Calculated properties

According to r2SCAN, substitutional iron on the zirconium site in monoclinic ZrO$_{2}$ (P2$_{1}$/c) (-1 charge state with 5 unpaired e⁻) has a Fe–O interatomic distance (2 closest O neighbours) of 1.96 Å, a spring constant along the Fe–O axis for each of the 2 nearest O atoms of 4.1 eV/Å², a Fe–O distance (3rd nearest O atom) of 2.08 Å, a Fe–O bond-stretching force constant k (3rd closest O atom) of 1.3 eV/Å², a Fe–O distance (4th nearest O atom) of 2.16 Å and a Fe–O stretching force constant for the 4th nearest O atom of -0.8 eV/Å².